Calculated properties

DFT (r2SCAN) gives an O atom (neighbours Ga at 1.93 Å (which has 4 O), Zn at 2.04 Å (4 O), In at 2.07 Å (5 O), In at 2.45 Å (3 O); 3.47 Å from the defect) at an O vacancy holding one H (charge -1; as H on metal; the missing O was bonded to 1 Ga and 2 Zn; nearest metals Ga at 1.8 Å, Zn at 2.1 Å, In at 2.5 Å, Zn at 3.0 Å and Zn at 3.4 Å) in InGaZnO4 (amorphous) (remark: not checked against measurements; a learned potential made the glass; metals trap two of the electrons, and in HSE06 such forms are almost never as stable as charge +1; includes a lasting rearrangement of the glass; without the cell's charged background, about 0.2 eV higher per unit of positive charge; with the core hole its sign may differ) an initial-state contribution to the O 1s binding energy shift from the average over O atoms in the defect-free film of 1.02 eV and an initial-state contribution to the O 1s binding energy shift, referenced to the same atom with no defect present of 1.00 eV.